Task: estimate the DFT-r2SCAN result for Fe incorporated on the Ir sublattice (site 1 of 3) in Ir$_5$Al (space group Cmmm) (1/30 substitution).
Answer: lattice parameter a 3.847 Å, unit-cell edge length b 11.54 Å, cell length c 3.811 Å, mean dopant–neighbour distance over the 12 closest atoms 2.716 Å and volume change per atom -0.257 %

Q: What does DFT-r2SCAN give for Se incorporated on the As sublattice in Ba$_2$ZnAsSb (space group P2$_1$/m) (12.5% Se doping)?
A: The lattice parameter a is 7.879 Å, the unit-cell edge length b is 4.631 Å, the cell length c is 10.09 Å, the average distance from the dopant site to its nearest neighbor is 2.441 Å and the volume change per atom is -0.402 %.